DFT results

We ran DD-PBE0 on HSE06 geometries on a P–vacancy defect pair (PSi–VSi) in low quartz (silicon(IV) oxide) (charge 0, spin 1/2, about C1 symmetry, nucleus: P with 4 O at 1.45 to 1.58 Å, part of the defect, 3.87 Å from the atom with the most spin) and found that its N↑ − N↓ in the atom's Voronoi cell is 0.000 electrons.
We ran PBEsol on HSE06 geometries on interstitial C next to interstitial F in diamond cubic Si [Fd-3m] (charge 0, spin 1/2, about Cs symmetry, nucleus: Si with 4 Si at 2.30 to 2.37 Å, 3.4 Å from the atom with the most spin, mean of 2 alike) (remark: sensitive to the k-mesh) and found that its N↑ − N↓ in the atom's Voronoi cell is 0.028 electrons.
When interstitial Ti in monoclinic HfO2 [P21/c] (charge +3, spin 1/2, about C1 symmetry, nucleus: Hf with 7 O at 1.99 to 2.34 Å and 1 Ti at 2.57 Å, 2.57 Å from the atom with the most spin) is calculated with HSE06, the N↑ − N↓ in the atom's Voronoi cell is 0.059 electrons, the local p-channel spin population (PAW-sphere projection) is 0.003 electrons and the d-orbital spin population in the atom's PAW sphere is 0.048 electrons.
When a N–vacancy defect pair (NO–VO) in HfSiO4 (hafnium(IV) silicate) [I41/amd, no. 141] (charge 0, spin 1/2, about Cs symmetry, nucleus: Hf with 7 O at 2.04 to 2.23 Å, 3.71 Å from the atom with the most spin) is calculated with r2SCAN on HSE06 geometries (remark: this charge is never the stable one), the N↑ − N↓ in the atom's Voronoi cell is 0.113 electrons.